First-principles data

crystal, symmetry, system, experimental value, method, remark, result
Cu2AgAl2, "R-3m, #166", -, -, PET-OMat-S (machine-learned potential), without LO-TO splitting, maximum zone-center phonon frequency (no LO-TO splitting) 300 1/cm
SnSi2O6, "C222, #21", "ε_[010] = +3%, uniaxial", -, HSE06@PBE, -, calculated band gap 5.1 eV
cubic perovskite RbZnF3, -, -, -, HSE06@PBE, -, calculated band gap 6.3 eV
AuAsSn2O6, "Pmm2, #25", -, -, PBE, -, "calculated density 7.352 g cm⁻³; mean distance to the closest neighbouring atom 2.052 Å; unit-cell parameter a 3.982 Å; length of lattice vector b 8.440 Å; unit cell dimension c 4.068 Å; ⟨dNN⟩ (As site, 4-fold coordination) 1.993 Å"
TaZr2W4Al, "P4/mmm, #123", -, -, PBEsol, -, "near-Fermi-level density of states (DOS, window half-width ≈ 0.2 eV) 1.032 states/eV per atom"
ZrMoS8, "P422, #89", -, -, PBE, -, "calculated density 3.819 g cm⁻³; mean distance to the closest neighbouring atom 2.253 Å; unit-cell parameter a 5.536 Å; unit cell dimension c 6.295 Å; ⟨dNN⟩ (S site, 5-fold coordination) 2.634 Å"
Hf3Zr2N5, "R-3m, #166", at 8 gigapascals, -, MS2, -, "near-Fermi-level density of states (DOS, window half-width ≈ 0.2 eV) 0.313 states/eV per atom"
SnSSe, C2/m, -, -, PBE+D3(BJ), -, unit-cell parameter a 13.48 Å; length of lattice vector b 3.758 Å; unit cell dimension c 6.490 Å; calculated density 5.252 g cm⁻³; mean distance to the closest neighbouring atom 2.636 Å; conventional-cell β 117.9 degrees
La2MoN2O2, P-6m2, at 2.5 GPa, -, PBE+U, doubtful, degree of spin polarisation around EF -30.99 %
H2TaSbS6, "R3, #146", -, -, LDA, doubtful: it relaxed to a cell whose proportions differ from the given one's by over 8%, average volume per atom 16 Å³ per atom
Pb3Ge7C2, "Cm, #8", -, -, r2SCAN, -, calculated band gap 0.0 eV
2H-SiC, P63mc, -, "SiC (hexagonal, P63mc): Young's modulus = 400 GPa; SiC (α, P63mc): shear modulus = 165 GPa", LDA, -, shear modulus (VRH average) 198.3 GPa; polycrystalline Young's modulus (Hill) 461.9 GPa; second-order elastic constant C11 531.0 GPa; second-order elastic constant C12 108.7 GPa; second-order elastic constant C13 52.09 GPa
SrSbFeMnO6, "R3, #146", -, -, PBE, -, average volume per atom 12 Å³ per atom
InSbTe3, "R3m, #160", -, -, PBE+D3(BJ), -, unit-cell parameter a 4.276 Å; unit cell dimension c 29.16 Å; calculated density 6.680 g cm⁻³; mean distance to the closest neighbouring atom 2.985 Å; minimum distance from In to its nearest neighbors 2.912 Å; maximum distance from In to its first-shell neighbors 3.108 Å
ScB7P8, "Imm2, #44", -, -, PBE+D3(BJ), -, "near-Fermi-level density of states (DOS, window half-width ≈ 0.4 eV) 0.219 states/eV per atom"
TaNbP2, "Pmc2_1, #26", -, -, PET-OMat-S (machine-learned potential), -, ΔEf -0.2 eV per atom